Calculated properties

Compound & Space group & Case & Functional & Remark & Result \\
\hline
CoTiMoS6 & Pm, no. 6 & - & r2SCAN+rVV10 & - & crystal density 4.26 g/cm³; energy above the convex hull of competing phases 53 meV atom⁻¹; cohesive energy E_c 4.77 eV per atom; total density of states (TDOS) at E_F 0.21 per eV per atom \\
BaMoAgP3 & P1, no. 1 & spin-unpolarized & DFT-r2SCAN & - & ΔH_f -0.63 eV per atom \\
Co2NiZnGa2 & P-3m1, no. 164 & - & DFT-r2SCAN & - & average volume per atom 11.8 Å3/atom \\
Cu3MgSi4O12 & Pmna, no. 53 & - & r2SCAN+U & the magnetic order is undecided & maximum on-site magnetic moment 0.74 μB; magnetization 0.00 T; energy advantage of parallel spin alignment over the best alternative arrangement -2 meV per magnetic atom \\